DFT results

Within rev-vdW-DF2, SiHF(a) → SiH(a) + F(a) on CoSi₂(110)-Co/Si (remark: not checked against measurements) is found to have a ΔrE for separately adsorbed species of -0.22 eV.

Within RPBE//rev-vdW-DF2, the reaction Rh(acac)(CO)2* → Rh(acac)(CO)* + CO* on Rh(100) (acac: acetylacetonate) (remark: this method puts whole depositions too far uphill) is found to have a ΔrE for separately adsorbed species of -0.21 eV.

the reaction Si3H8* → SiH3SiH2* + SiH3* on Co/Si-terminated CoSi(100) precovered with 3.2 Me-amd per nm² (1.56 nm² cell, Me-amd: N,N'-dimethylacetamidinate) was studied in RPBE//rev-vdW-DF2 (remark: not checked against measurements; it may split as it lands; the layer has a lower arrangement that the search missed), where its ΔrE for separately adsorbed species equals -0.18 eV.

Within r2SCAN+rVV10//rev-vdW-DF2, the reaction CH3CH2OH* → CH2CH2OH* + H* on Mo(110) precovered with 2.3 (Cp) per nm² (1.75 nm² cell) (remark: not checked against measurements) is found to have a ΔrE for separately adsorbed species of -0.50 eV.

the reaction Al(CH3CH(CH2)CH3)2(dmap)* → Al(CH3CH(CH2)CH3)(dmap)* + CH3CH(CH2)CH3* on Al-terminated Ni2Al3(10-11) (dmap: 1-dimethylamino-2-propoxide) was studied in optB88-vdW//rev-vdW-DF2 (remark: this method puts whole depositions too far uphill), where its ΔrE for separately adsorbed species equals -0.76 eV.

CF₃C(O)O* → CF₂C(O)O* + F* on Ir(100) was studied in rev-vdW-DF2 (remark: not checked against measurements), where its ΔrE for separately adsorbed species equals -0.01 eV.

Within optB88-vdW//rev-vdW-DF2, the reaction cyclo[CH(SiH2)CHCHCHCH]* → cyclo[CH(SiH)CHCHCHCH]* + H* on Mo/Si-terminated tetragonal MoSi2(110) (remark: not checked against measurements) is found to have a ΔrE for separately adsorbed species of 0.12 eV.

Within HSE06-D3(BJ)//r2SCAN+rVV10, the ligand transfer F* + NbCl5 → Cl* + NbFCl4, which hands Cl to a top Hf atom (originally bonded to 5 F and 3 O) on fluorinated monoclinic HfO2(-111), with 18.3 F per nm² (1.31 nm² cell) (remark: not checked against measurements; the product has a lower form; the starting site has a lower form; the surface is metastable, as it has a lower form) is found to have an E(separated products) − E(most strongly bound state found) of 1.83 eV.

Within optB88-vdW//rev-vdW-DF2, the reaction Hf(N(CH3)2)(NH3)(Cp)* → Hf(HN(CH3)2)(NH2)(Cp)* on Hf/N-terminated HfN(100) (remark: this method puts whole depositions too far uphill) is found to have a ΔrE for separately adsorbed species of -0.18 eV.

Within rev-vdW-DF2, the reaction Al(C2H5)3Cl* + ZrCp2Cl* → Zr(C2H5)Cp2Cl* + Al(C2H5)2Cl* on Al-terminated D023-ZrAl3(110) (remark: this method puts whole depositions too far uphill) is found to have a ΔrE for separately adsorbed species of 0.07 eV.

The etch step *Ga + *AsH2 + HBr(g) → *Ga-Br + AsH3(g) (HBr turning AsH2 into AsH3, with its Br going to Ga; once the site has reacted with 2 HBr) on bare (110)-oriented In₀.₅Ga₀.₅As substrate (periodic slab with a lateral area of 1.46 nm²) was studied in r2SCAN+rVV10 (remark: not checked against measurements; other bonds change too; the alloy is an ordered stand-in), where its reaction energy E_rxn (separated reactants to separated products, best of the sites sampled) equals -0.84 eV.

CH₂C(CH)CH₂(a) → CH₂C(CH)CH(a) + H(a) on RuAl(110)-Al/Ru was studied in optB88-vdW//rev-vdW-DF2 (remark: not checked against measurements), where its ΔrE for separately adsorbed species equals 0.16 eV.

Within RPBE//rev-vdW-DF2, the reaction cyclo[CCCCHCHCH]* → CCHCHCHCC* on Si/Ti-terminated C54-TiSi2(131) (axes a < b < c) (remark: not checked against measurements) is found to have a ΔrE for separately adsorbed species of 0.07 eV.

Within r2SCAN+rVV10, the reaction B-N + HBr → B-Br + H-N of one molecule with one B-N bond in amorphous SiBCN with 8 at.% H (Si₂₈B₂₄N₅₄C₈H₁₀ model) (one site selected for a low-lying product, d(B–N) = 1.47 Å, ∠B–N–B = 96° and 118° involving this bond, attacked B with 3 N neighbors, leaving N with 3 B) (remark: this method missed its lab check on reaction energies; the glass is a bond-switching model; this glass's gap and easiest reactions may be those of defects; the attacked bond doesn't fully break) is found to have a reaction energy relative to the gas-phase molecule and the pristine glass (negative = exothermic) of -1.95 eV.

The reaction O-H* + O-SiH2(NEt2)* → (O)2SiH2* + HNEt2 (later ligand exchange; following O-H* + SiH2(NEt2)2 → O-SiH2(NEt2)* + HNEt2; the grafted Si is bonded to one O of the surface) on hydroxylated α-cristobalite SiO₂(101) (single silanols, 4.9 OH/nm²) (periodic cell with a 1.63 nm² cross section) was studied in HSE06-D3(BJ)//r2SCAN+rVV10 (remark: not checked against measurements), where its E(separated products) − E(initial state) equals 0.28 eV, its reaction energy with the products still adsorbed equals -0.01 eV and its energy cost of releasing the product molecule from the surface into the gas phase equals 0.29 eV.

the reaction NH3* → NH2* + H* on Ru(0001) precovered with 9.8 CO per nm² (1.02 nm² cell) was studied in r2SCAN+rVV10//rev-vdW-DF2 (remark: not checked against measurements), where its ΔrE for separately adsorbed species equals 0.46 eV.